First-principles data

DFT-PBEsol predicts that tetragonal Ca2HfSe4 (I4/mmm) has a volume per atom of 27.1 Å³/atom.